First-principles data

At the PET-OMat-S+D3(BJ) (machine-learned potential) level, ordered Cd0.5Zn0.5Cl2 (P2/m) (remark: without LO-TO splitting) shows a highest optical phonon frequency at Γ of 246 1/cm. At the DFT-PBEsol level, a (100)-oriented In4Au surface (C2/m) (9.1 Å thick) shows an electron work function of 4.1 eV. At the DFT-r2SCAN level, zinc-site mercury (Hg_Zn) (next to 4 S) in ordered ZnS0.8Se0.2 (I-4) (substitution level 1/15) (remark: doubtful: it includes the strain energy of another functional's geometry) shows a substitutional energy of 1.6 eV. According to DFT (LDA), ordered TaAs1.5P0.5 (C2/m) (remark: doubtful: it includes the strain energy of another functional's geometry) has a formation energy of -0.6 eV/atom.